{"formula": "methylated a-SiO2 representing SiOCH, with surface densities of 2.8 nm⁻² for Si-CH3 and 1.4 nm⁻² for OH", "case": "GeH4 adsorbed, cell footprint 1.45 nm²", "xc": "transition-state theory on rev-vdW-DF2//r2SCAN+rVV10", "remark": "not checked against measurements; one patch of a glass that a learned potential made; the slab may have a lower form", "Arrhenius activation energy of molecular desorption (250 °C) [eV]": 0.17, "log10 of the rate constant of molecular desorption in s⁻¹ (150 °C)": 11.7, "log10 of the rate constant of molecular desorption in s⁻¹ (250 °C)": 12.2, "log10 of the rate constant of molecular desorption in s⁻¹ (350 °C)": 12.4, "log10 of the rate constant of molecular desorption in s⁻¹ (450 °C)": 12.6}